Q: What does HSE06 give for interstitial Si near the interface of SiO2 on Si(001) (model 3) (d = 2.3 Å into a-SiO2 (interface 1), coordination 2 O + 2 Si for charge +2 and 3 Si for charge -2) (remark: one site in one model; one charge is only metastable; includes a wider rearrangement of the stack; the defect moves or rebonds away from this site; not converged with the cell's size; its depth differs with its charge; this method missed its lab check; includes rebonding)?
A: The charge transition level above the Si VBM for -1 → 0, at the fixed geometry of the initial charge state is 0.85 eV, the Franck-Condon shift in the final state of the -1 → 0 charge transition is 1.87 eV and the mass-weighted displacement ΔQ between charge states 0 and -1 is 24.9 amu^½ Å.

Task: estimate the HSE06 result for interstitial H near the Si2N2O/Si(001) interface (1.3 Å into Si, measured from interface 2, 2 Si bonds (q = +1), 1 Si bonds (q = -1)) (remark: one site in one model; this method missed its lab check; includes rebonding).
Answer: charge transition level above the Si VBM for 0 → +1, at the fixed geometry of the initial charge state 0.23 eV, Franck-Condon shift in the final state of the 0 → +1 charge transition 0.63 eV and mass-weighted displacement ΔQ between charge states +1 and 0 3.0 amu^½ Å

Q: What does HSE06 give for interstitial hydrogen near the interfaces of a HfO2/SiO2 bilayer dielectric on Si(001) (within amorphous SiO2, 0.5 Å from interface 4 (Si (001), lower face, against SiO2), bonding to 1 O for Q = +1 and to 1 Si for Q = -1) (remark: one site in one model; one charge is only metastable; its rebonding leaves an atom further out short of a bond; its depth differs with its charge; this method missed its lab check; includes rebonding)?
A: The charge transition level above the Si VBM for 0 → +1, at the fixed geometry of the initial charge state is 0.08 eV, the Franck-Condon shift in the final state of the 0 → +1 charge transition is 1.13 eV and the mass-weighted displacement ΔQ between charge states +1 and 0 is 7.0 amu^½ Å.